DFT results

r2SCAN meta-GGA run on Ti4HfRuC2N4 in C2 finished: mixing energy relative to Ti2HfCN2 and Ti2RuCN2 in the Imm2 structure = 49.09 meV atom⁻¹